PBE predicts that LaZnPO (#129) has an average volume per atom of 18 Å³ per atom.

r2SCAN+U predicts that Al5Cr3O12 (P1) has an average volume per atom of 9 Å³ per atom.

r²SCAN predicts that TlReCl6 (F-43m) has a D_calc of 4.31 g cm⁻³, a cohesive energy per atom of 3.12 eV/atom and a DOS at E_F of 0.61 per eV per atom.

r2SCAN+U gives CdVF4 (#13) a D_calc of 4.87 g cm⁻³ and an energy relative to competing phases of 38 meV atom⁻¹.

r2SCAN+U predicts that SrMoO3 (#2) has an average volume per atom of 13 Å³ per atom.

r2SCAN+U predicts that BaCoSi2O6 (#113) (remark: the magnetic order is undecided) has a maximum magnetic moment on an individual atom of 2.54 μ_B, a μ_0M of 0.00 T and an E(lowest non-FM order) − E(FM) of -0.4 meV per magnetic atom.

PBE gives Tb2Mg (#139) a formation energy from the elements of -0.1 eV/atom.

r²SCAN gives Mn2FeGaN (#12) a net magnetization of 0.0 μB per atom.